a Si dangling bond (backed by three O) with added SH near the interface of SiO2 on Si0.75Ge0.25(001) strained to Si (3.6 Å into the amorphous SiO2 from interface 2) was studied in HSE06 (remark: one site in one model; the site was built around H, so may be tight; a lower structure may be missing; its depth differs with its charge; not checked against measurements), where its binding energy (positive if bound) relative to a free SH radical, charge 0 before and after equals 3.99 eV, its Eb(SH) relative to the isolated SH radical, Eb > 0 if bound, EF = EV of Si0.75Ge0.25 equals 3.99 eV, its passivation energy relative to a free SH radical (positive for binding), mid-gap Fermi level in Si0.75Ge0.25 equals 3.99 eV and its SH binding energy (positive = bound), free-radical reference, Fermi level at the bottom of the Si0.75Ge0.25 conduction band equals 3.99 eV.